Simulation summary

At the GLLB-SC level, a 2D form of ordered Sn0.375Ge0.625S0.5Se0.5 (No. 6) (2L) shows a CBM effective mass of 0.34 m_0.
At the PBE+D4 level, NaO3I (No. 198) (remark: doubtful) shows a CBM effective mass of 1.47 m_0.
At the DFT (r2SCAN) level, ordered BiSbTe2.5Se0.5 (No. 8) shows a CBM effective mass of 0.15 m_0.
At the vdW-DF-cx level, BN (P-6m2) shows a CBM effective mass of 0.85 m_0.
At the optB86b-vdW level, a sheet of 3R-MoSSe (R3m) (3 layers) (remark: doubtful) shows a CBM effective mass of 0.55 m_0.
According to PBEsol+U, CsRbKCrF6 (F-43m) (remark: doubtful) has a CBM effective mass of 2.78 m_0.
At the RPBE level, SiCO4 (No. 20) shows a CBM effective mass of 0.80 m_0.
According to DFT-PBE, ordered W0.5Mo0.5O3 (No. 31) has a CBM effective mass of 0.76 m_0.
According to DFT (r2SCAN), ordered Sn0.5Si0.5O2 (No. 20) has a CBM effective mass of 0.54 m_0.
According to DFT (LDA), Hf2ZrSnO8 (No. 8) has a CBM effective mass of 0.67 m_0.
At the r²SCAN+D3(BJ) level, ZnGeCl6 (No. 5) (remark: doubtful) shows a CBM effective mass of 1.99 m_0.
According to DFT-PBEsol, LuScGeSiO7 (P1) has a CBM effective mass of 0.48 m_0.